First-principles data

orthorhombic K3NbO9SbTa in Amm2 by MACE-MPA-0 (machine-learned potential) (remark: doubtful: the cell and its end members may not have kept one structure) => energy of mixing from K3TaNb2O9 and K3TaSb2O9 in the Cmmm structure -7.306 meV/atom